First-principles data

BaNi2P4 (I4/mmm), (211) surface, ending in NiP over BaP2; r2SCAN; outer atoms move out from slab middle (Ni) -0.35 Å; outer atoms move out from slab middle (P) -0.17 Å